Calculated properties

[GGA-PBEsol] Ca2Au3Si (R-3m): bulk modulus = 94 GPa